Calculated properties

According to r²SCAN, Ca3 S4 Sb2 Te2 (R-3m) has a calculated minimum direct band gap of 1.288 eV.